Q: What does HSE give for trigonal W$_{2}$MoSe$_{4}$S$_{2}$ in P3m1?
A: The calculated min. direct gap is 1.13 eV.

Task: estimate the r²SCAN result for LiNiH3 in Cmmm.
Answer: crystallographic density D$_{x}$ 3.13 g/cm³, formation energy ΔE$_{cp}$ relative to the most competing phases 261 meV atom⁻¹, atomisation energy per atom 2.67 eV/atom and Fermi-level density of states 0.18 per eV per atom

Task: estimate the HSE result for Lu2MgSe4 in P2/m.
Answer: calculated band-gap energy 1.98 eV

Q: What does r2SCAN+rVV10 give for trigonal PbInSbSe$_{3}$ in P3m1?
A: The average volume per atom is 27.5 A^3/atom.

Q: What does HSE give for Al2N3H3 in Imm2?
A: The average volume per atom is 9.1 A^3/atom.

Q: What does time-dependent r2SCAN give for orthorhombic hydrogen chloride in Cmc2$_{1}$?
A: The energy of the dominant peak in the electron energy-loss spectrum from time-dependent DFT is 21.6 eV.

Q: What does r²SCAN give for hexagonal Nb$_{2}$ZnC in P6$_{3}$/mmc?
A: The magnetic moment is 0.00 Bohr magnetons per atom.

Task: estimate the phonons alone in r2SCAN, at 300 K result for trigonal Li$_{2}$Pd$_{3}$Cu$_{2}$ in P-3m1.
Answer: electron mean free path λ at 300 K (r2SCAN) 27.1 nm

Q: What does r2SCAN+D4 give for orthorhombic Ga$_{4}$P$_{3}$SCl in Pnma?
A: The electron DOS mass is 3.02 m_0, the smallest vertical gap to the next band up among states near the conduction band edge is 0.00 eV, the effective electron mass m$_{n}$* in the direction of lowest mass is 0.47 m_0, the effective electron mass m$_{n}$* in the direction of largest mass is 20.59 m_0, the vertical energy gap from the conduction band edge to the next band up is 0.00 eV and the density of states effective mass of holes m$_{dh}$ is 0.68 m_0.

Task: estimate the r²SCAN result for MgHfSb in I4/mmm.
Answer: magnetic moment 0.00 Bohr magnetons per atom

Q: What does r2SCAN+rVV10 give for triclinic CuSb$_{5}$S$_{8}$ in P-1?
A: The magnetic moment is 0.00 Bohr magnetons per atom.

Q: What does r2SCAN+rVV10, from the Fermi surface give for MgRhH2 in P4/mmm?
A: The mean plasma frequency is 6.14 eV.

Task: estimate the BSE on r2SCAN result for LiHCl2 in R-3m.
Answer: linear dichroism at the Li 1s absorption edge 5.42 Mb and BSE core-exciton binding energy of the first Li K-edge peak 1.6 eV

Q: What does r²SCAN give for tetragonal BaAuSi$_{3}$ in I4mm?
A: The crystallographic density D$_{x}$ is 6.74 g/cm³, the formation energy ΔE$_{cp}$ relative to the most competing phases is 65 meV atom⁻¹, the atomisation energy per atom is 4.28 eV/atom and the Fermi-level density of states is 0.23 per eV per atom.

Q: What does r2SCAN+rVV10 give for SrAgI in P-3m1?
A: The spectral width of the transparent region above the lowest plasmon frequency is 0.00 eV, the width of the hyperbolic energy window is 0.29 eV, the chroma C* is 32, the L* value is 64, the redness (a*) is 1 and the colour coordinate b* is 32.

Q: What does r²SCAN give for hexagonal InTaS$_{2}$ in P-6m2?
A: The formation energy per atom is -1.01 eV/atom.

Q: What does r2SCAN+rVV10 give for HfFeSi in Pnma?
A: The crystallographic density D$_{x}$ is 9.83 g/cm³, the formation energy ΔE$_{cp}$ relative to the most competing phases is -64 meV atom⁻¹, the atomisation energy per atom is 6.18 eV/atom and the Fermi-level density of states is 0.20 per eV per atom.

Task: estimate the HSE result for InGaS2 in P63mc.
Answer: calculated min. direct gap 1.97 eV

Q: What does a learned potential, harmonic, on a structure that the potential relaxed and DFT didn't give for cubic Pb$_{3}$GeS$_{4}$ in P2$_{1}$3?
A: The lowest Γ-point optical phonon frequency from a machine-learned potential (negative if imaginary) is 27 cm-1, the highest Γ-point phonon frequency without LO-TO splitting (machine-learning potential) is 312 cm-1, the lowest phonon frequency at cell-doubling wavevectors from a machine-learning potential (negative if imaginary) is 19 cm-1, the wavenumber of the largest imaginary mode from a machine-learned force field (written as negative, 0 if absent) is 0 cm-1, the upper limit of the phonon spectrum predicted by an ML potential is 313 cm-1 and the average vibrational frequency calculated with a machine-learned force field is 145 cm-1.

Q: What does r2SCAN with independent particles and HSE06's gap, at long wavelengths give for monoclinic Li$_{2}$Ge$_{3}$ON$_{4}$ in Cm (gap: HSE06, wavelength: 589, thickness: 500)?
A: The static refractive index in the independent-particle approximation is 2.07 and the zero-frequency birefringence at the independent-particle level is 0.030.

Q: What does r2SCAN+rVV10 give for tetragonal Cs$_{2}$ZnSiTe$_{4}$ in I-42m?
A: The magnetic moment is 0.00 Bohr magnetons per atom.

In experiments on SiN (phase not stated), the density is 3.17 g/cm³ (silicocyanogen, (Si2N2)x).
Q: What does r²SCAN give for orthorhombic silicon mononitride in Pbca?
A: The crystallographic density D$_{x}$ is 2.96 g/cm³, the formation energy ΔE$_{cp}$ relative to the most competing phases is 155 meV atom⁻¹ and the atomisation energy per atom is 5.70 eV/atom.

In the lab, LaNi2 (phase not stated) shows a formation enthalpy of -59.9 kJ/mol.
Q: What does r²SCAN give for hexagonal LaNi$_{2}$ in P6/mmm?
A: The formation energy per atom is -0.26 eV/atom.

Q: What does GGA-PBEsol give for tetragonal SrPmAlO$_{4}$ in I4mm?
A: The thermal pressure coefficient at 300 K (PBEsol) is 5.61 MPa/K.